Calculated properties

At the PBEsol level, substitutional Sn on the Si site (Sn$_{\mathrm{Si}}$) in CrB-type YSi (1 in 16) shows an energy of substitution of 0.55 eV. According to PBEsol, Ti$_{6}$In$_{2}$O(10-10) surface (P-3m1, no. 164) (20.3 Å film) has a density of electronic states g(E) within roughly 0.2 eV on either side of the Fermi level of 1.194 states/eV per atom. At the MACE-MPA-0 (machine-learned potential) level, CuHg$_{2}$InSe$_{4}$ (Cm, no. 8) (remark: without LO-TO splitting) shows a highest optical phonon frequency at Γ of 183 cm^-1. According to PBEsol, KLaNb$_{2}$O$_{6}$ (I-42m, no. 121) has a density of electronic states g(E) within roughly 0.2 eV on either side of the Fermi level of 0.277 states/eV per atom. According to r2SCAN, substitutional C on the O site (C$_{\mathrm{O}}$) (3-fold site) in orthorhombic CaZrO$_{3}$ (Pnma, no. 62) (1 in 24) (remark: doubtful: two programs disagree under PBEsol) has a highest spin magnetic moment among all atomic sites of 1.179 μ_B. According to r2SCAN, Hf$_{3}$Zr$_{3}$Fe$_{8}$In$_{2}$ (Cm, no. 8) has a density of electronic states g(E) within roughly 0.4 eV on either side of the Fermi level of 0.898 states/eV per atom and an alloy formation enthalpy from the R-3m parent compounds Hf$_{3}$Fe$_{4}$In and Zr$_{3}$Fe$_{4}$In of -6.463 meV per atom. According to r²SCAN+SOC, ZrIr$_{2}$Si(001) surface (Cmcm, no. 63) (3.4 Å film) has a specific surface energy of 3.24 J/m2. At the HSE06 level, a neutral vacant Fe site (Va$_{\mathrm{Fe}}$) (next to 1 Co and 11 Ni) in Fe$_{3}$CoNi$_{8}$ (Cmmm, no. 65) (24-atom cell) shows a density of electronic states g(E) within roughly 0.4 eV on either side of the Fermi level of 0.224 states/eV per atom, a spin polarisation near the Fermi level of -10.97 %, a total magnetic moment per cell of 31.73 μ_B and a highest spin magnetic moment among all atomic sites of 3.432 μ_B. Experimentally, undoped MgGeP2 (sphalerite, F-43m) has a band gap of 2.0 eV. According to r2SCAN, Hf substituting for Mg in MgGeP2 (I-42d) (1 in 8) (remark: doubtful) has a computed largest eigenvalue gap in the neighborhood of the Fermi level of 0.880 eV. According to HSE12s, Y$_{5}$Cu$_{4}$Ga(110) surface (P4/mmm, no. 123) (4.9 Å film) has a work function Φ of 3.23 eV. At the r2SCAN level, substitutional Ni on the Ta site (Ni$_{\mathrm{Ta}}$) (6-fold site) in epsilon-TaN (P-62m, no. 189) (1 in 18) shows a unit cell dimension a of 5.206 Å, a lattice parameter c of 2.902 Å and a change in cell volume per atom of -0.052 %. According to PBEsol, the (001) surface of LaRhSn2 (Cmcm) (6.9 Å film) has a specific surface energy of 1.06 J/m2.